Simulation summary

compound	case	theory	remark	result
non-crystalline HfO2 carrying 6.7 OH per nm² of surface	C atom (bonded to 2 H, C and S) of intact adsorbed BuSH, 0.84 nm⁻² coverage	PBEsol ΔSCF on r2SCAN+rVV10 geometries	its lab check passed, but had no case like this; one small patch, and a learned potential made the glass	core-level C 1s binding energy (from the vacuum level of the adsorbate-free surface, calibrated to one measured line) 290.14 eV
(101) face of alpha-cristobalite SiO2 carrying 4.9 hydroxyls per square nanometre as single silanols	C atom (in C2H8HfInO3; bonded to 3 H and In; one of 2 alike) of the adsorbed product of the step Hf-O-H* + InMe3 → Hf-O-InMe2* + CH4 (earlier: HfCl4 binds at O-H and loses Cl as HCl, then H2O replaces the grafted group's Cl with OH, releasing HCl (three times)), 0.61 nm⁻² coverage	HSE06 ΔSCF on r2SCAN+rVV10 geometries	its lab check passed, but had no case like this; the product may have lower forms	core-level C 1s binding energy (from the vacuum level of the adsorbate-free surface, calibrated to one measured line) 289.45 eV
H_fcc/Ru(0001) at θ_H = 1	C atom (in C9H24NO3Si, which has no bond to the surface; bonded to 2 H and 2 C) of reacted (3-aminopropyl)triethoxysilane (turned into C9H24NO3Si (with H from the slab, with no bond to the surface)), 0.63 nm⁻² coverage	RPBE ΔSCF on r2SCAN+rVV10 geometries	its lab check passed, but had no case like this; other products may be lower; the hole is probably overscreened in this small cell	core-level C 1s binding energy (from the Fermi level, calibrated to one measured line) 286.20 eV
clean Ir(111) surface	C atom (in CH3; bonded to 3 H, and to Ir of the surface) of the adsorbed product of the step SiMe3* → SiMe2* + Me* (earlier: SiMe3(NMe2) dissociates at its bond to NMe2), 0.98 nm⁻² coverage	r2SCAN ΔSCF on r2SCAN+rVV10 geometries	its lab check passed, but had no case like this; the product may have lower forms	core-level C 1s binding energy (from the Fermi level, calibrated to one measured line) 282.83 eV
clean α-Al2O3(0001)	C atom (in CH3; bonded to 3 H, and to Al of the surface) of reacted SiMe3(OMe) (split into C3H9OSi (on Al and O) and CH3 (on Al)), 0.73 nm⁻² coverage	PBEsol ΔSCF on r2SCAN+rVV10 geometries	its lab check passed, but had no case like this; other products may be lower	core-level C 1s binding energy (from the vacuum level of the adsorbate-free surface, calibrated to one measured line) 288.21 eV
clean Mo(110) surface	C atom (in C2H5; bonded to 3 H and C, and to Mo of the surface) of reacted AlEt3 (split into C4H10Al (on Mo) and C2H5 (on Mo)), 0.89 nm⁻² coverage	PBEsol ΔSCF on r2SCAN+rVV10 geometries	its lab check passed, but had no case like this; other products may be lower	core-level C 1s binding energy (from the Fermi level, calibrated to one measured line) 285.24 eV